crystal	symmetry	system	method	remark	result
diamond (C)	-	Ge-vacancy complex (Ge$_{C}$–V$_{C}$), charge +1, spin 1/2, about C2h symmetry, nucleus: C with 4 C at 1.53 to 1.56 Å, 1.53 Å from the atom with the most spin, mean of 2 alike	DD-PBE0 on HSE06 geometries	-	¹³C Fermi contact term a -7.29 MHz; b(¹³C) (where A∥ = a + 2b) 0.79 MHz; integrated spin magnetization in the atom's Voronoi volume 0.000 electrons
gaseous SiH(OMe)	-	name: hydrido(methoxo)silicon	G0W0@ωB97X-D3(BJ)//ωB97X-D3(BJ)	-	ionisation energy of occupied level 1, counted from the highest, degenerate levels grouped 9.1 eV; ionisation energy of occupied level 2, counted from the highest, degenerate levels grouped 11.9 eV; ionisation energy of occupied level 3, counted from the highest, degenerate levels grouped 14.4 eV; ionisation energy of occupied level 4, counted from the highest, degenerate levels grouped 16.0 eV; ionisation energy of occupied level 5, counted from the highest, degenerate levels grouped 16.1 eV; ionisation energy of occupied level 6, counted from the highest, degenerate levels grouped 17.9 eV
O interstitial in amorphous In-Zn-O (In:Zn = 2:1)	-	site where it relaxes to a peroxide ion in the 0 charge state, with one O coordinated to In at 2.11 and 2.23 Å and the other to Zn at 1.97 Å and In at 2.20 Å	DFT-r2SCAN	a learned potential made the glass; not checked against measurements, and a related check on crystals missed; a single hole may be bound too weakly; one site in one model; includes a lasting rearrangement of the glass	effective correlation energy U_eff 0.04 eV
elementary step SiH$_3$CH$_3$* → SiH$_2$CH$_3$* + H* on the Si-terminated (10$\bar{1}$2) surface of TaSi$_2$ at a preadsorbed Si coverage of 11.8 nm⁻²	-	slab area 1.53 × 10⁻¹⁴ cm² per cell	harmonic transition-state theory on r2SCAN+rVV10//rev-vdW-DF2	the same calculation in rev-vdW-DF2 missed its lab check on clean surfaces' barriers	decadic logarithm of the forward rate coefficient in s⁻¹ at 200 °C 7.0; decadic logarithm of the forward rate coefficient in s⁻¹ at 300 °C 7.8; decadic logarithm of the forward rate coefficient in s⁻¹ at 400 °C 8.4; log10 of the backward rate constant in site⁻¹ s⁻¹ at 300 °C and unit coverages -3.6; log10 of the probability of reaction per surface impingement from the gas at 300 °C -4.0
amorphous In-Zn oxide (In:Zn = 1:2)	-	O atom (bonded to 2 In and 2 Zn; 3.82 Å from the defect) at an O vacancy (charge 0; the missing O was bonded to 1 In and 2 Zn; nearest metals Zn at 1.6 Å, Zn at 1.6 Å, In at 1.9 Å, Zn at 3.3 Å and Zn at 3.4 Å)	LAK on r2SCAN geometries	such values missed their lab check; a learned potential made the glass	¹⁷O QCC (C_Q) 1.50 MHz
BAs (F-43m) with 3.12% of the B atoms replaced by Mg (1.1×10²¹ cm⁻³)	-	neutral dopants in a periodic supercell, undoped r2SCAN lattice parameters, without SOC	TASK on r2SCAN geometries	not checked against measurements	retained spectral weight (unfolded band, Fermi surface) 68 %; site-projected band weight on Mg (Fermi surface) 2.3 %; wavefunction weight of the undoped band on the replaced atom at k$_F$ 1.3 %
α-cristobalite SiO$_2$ (101) with silanol number α$_{OH}$ = 4.9 nm⁻² (single silanols)	-	C atom (in C3H11AlNO3; bonded to 3 H and N; one of 3 alike) of the adsorbed product of the step O-AlH2(NMe3)* + O3 → O-AlH(NMe3)(OOOH)* (earlier: AlH3(NMe3) binds at O-H and loses H as H2), at a coverage of 0.61/nm²	r2SCAN on r2SCAN+rVV10 geometries	the product may have lower forms	ground-state partial charge on C from Bader analysis 0.23 e; net Bader charge of the core-ionized carbon atom, core-hole charge included -0.80 e; adsorbate Bader electron gain in the core-hole state (overstates charge transfer) 0.05; range of initial-state C 1s core-level shifts among like atoms (max − min) 0.30 eV
zinc-blende GaAs	-	Sn incorporated on the As sublattice (Sn$_{As}$), charge 0, spin 1/2, about C1 symmetry, nucleus: As with 4 Ga at 2.45 to 2.47 Å, 3.99 Å from the atom with the most spin	r2SCAN on HSE06 geometries	probably depends on the cell's size; sensitive to the k-mesh	integrated spin magnetization in the atom's Voronoi volume 0.042 electrons
Si-Si bond cleavage in SiF$_3$-SiH$_2$SiH$_3$ (a cluster model of silicon) by HF$_2$⁻ in aqueous solution	-	3 additional explicit water molecules, 1 M etchant, associative mechanism	DLPNO-CCSD(T)/CBS//B3LYP-D4 plus ωB97M-V/SMD solvation	this method missed its lab check	Gibbs energy change ΔG for forming the prereaction complex from the separated reactants at 25 °C 20.7 kJ/mol; ΔG of the first intermediate (adduct) vs. separated reactants at 25 °C -10.0 kJ/mol; Gibbs free energy of TS2 (Si–F bond formation with H transfer) relative to the separated reactants at 25 °C 16.6 kJ/mol; free energy of intermediate 2 (an adduct) with respect to the isolated reactants at 25 °C 4.0 kJ/mol; Gibbs energy of the third transition state relative to the separated reactants (Si-Si breaks and H transfer, 25 °C) 49.1 kJ/mol; ΔG of the product complex vs. separated reactants (25 °C) -147.4 kJ/mol
H_i in the interfacial region of HfSiO$_4$ on Si(001)	-	0.2 Å into the amorphous HfSiO4 from interface 1, the upper (001) face of Si against HfSiO4, bonded to 1 Hf + 1 Si at charge +1, bonded to 1 Si at charge -1	HISS	one site in one model; shallow levels aren't counted; includes a wider rearrangement of the stack	equilibrium charge state for any Fermi level position in the Si gap 1 e
Mo$_3$Si	Pm$\bar{3}$n	Sb impurity, chemical potentials bounded by the elemental phases or spontaneous vacancy formation, competing compounds not considered	RPBE on r2SCAN geometries	the same calculation in r2SCAN missed its lab check; this route is in doubt	equilibrium E$_a$ for Mo-vacancy-assisted diffusion from the ground-state site, Mo-rich 6.04 eV; activation energy for Mo-vacancy-mediated diffusion at equilibrium under Si-rich conditions, referenced to the most stable site 4.00 eV
a-In-Zn-O (cation ratio In:Zn = 1:3)	-	Zn atom (bonded to 4 O; 3.25 Å from the defect) at an O vacancy holding one H (charge -1; as H on metal; the missing O was bonded to 1 In and 3 Zn; nearest metals In at 1.5 Å, Zn at 1.8 Å, Zn at 1.9 Å, Zn at 2.2 Å and In at 3.3 Å)	DFT-r2SCAN	such values missed their lab check; a learned potential made the glass; it may ionize in a larger cell; metals trap two of the electrons, and in HSE06 such forms are almost never as stable as charge +1; the sign means little, as η is near 1	⁶⁷Zn quadrupole coupling C_Q (eQV_zz/h) -21.9 MHz; quadrupolar asymmetry parameter η$_Q$ 0.96
adsorbate-free Ru (0001) facet	-	C atom (bonded to 3 H and C, and to Ru of the surface) of intact adsorbed Mo(NtBu)2(NMe2)2, at a coverage of 0.63/nm²	r2SCAN+rVV10	partly dissociated, with a bond stretched by over 18%	minimum C–H bond length 1.09 angstrom; longest C–H bond 1.13 angstrom; bonded C–C distance 1.52 angstrom; C–Ru bond length to the surface 2.59 angstrom; vertical position with respect to the top non-H surface atom prior to adsorption 2.6 angstrom
a-InGaZnO$_4$ (6.9 OH/nm²)	-	band of the Si-H stretch of SiH3 bonded to O (the 2nd highest in wavenumber of 3 such; one mode per cell) at the reacting site after the step O-H* + SiH3(NiPr2) → O-SiH3* + HNiPr2, computational cell 1.2 nm² in area	r2SCAN+rVV10	one small patch, and a learned potential made the glass; the product may have lower forms	average length of the stretching bonds 1.493 angstrom; Cartesian harmonic force constant k coupling the two atoms along their bond 15.6 eV/Å²
polar orthorhombic (Pca21) HfO2 with Y on 6.25% of the cation sites and Nb on 6.25% of the cation sites	-	(001) film at +2% biaxial strain, one quasi-random Hf28Y2Nb2O64 cell, uniform polarization reversal with oxygen crossing the cation planes, through Pbcm	HSE06 on r2SCAN+rVV10 geometries	-	calculated E$_g$ (at the transition state) 4.44 eV
the reaction Ni(iPr-dad)2* → Ni(iPr-dad)* + iPr-dad* on Ni/Si-terminated NiSi(111) precovered with 7.8 Ni per nm²	-	1.54 nm² cell, iPr-dad: 1,4-diisopropyl-1,4-diazabutadiene	harmonic transition-state theory on rev-vdW-DF2	this method missed its lab check on clean surfaces' barriers; DFT didn't follow the whole path; may be too fast, as any rise to the separated fragments isn't counted	decadic logarithm of the forward rate coefficient in s⁻¹ at 200 °C 2.0; decadic logarithm of the forward rate coefficient in s⁻¹ at 300 °C 4.1; decadic logarithm of the forward rate coefficient in s⁻¹ at 400 °C 5.5; log10 of the probability of reaction per surface impingement from the gas at 300 °C 0.0